First-principles data

crystal & space group & method & remark & ΔE$_{mix}$ vs. F$\bar{4}$3m AlN and F$\bar{4}$3m GaN [meV/atom] \\
\hline
AlGa$_{3}$N$_{4}$ & P$\bar{4}$3m, No. 215 & LDA (VWN) & doubtful: it includes the strain energy of another functional's geometry & 0.835 \\
CuAu-ordered AlGaN2 & P-4m2 & r2SCAN+D3(BJ) & doubtful: it includes the strain energy of another functional's geometry & 0.124 \\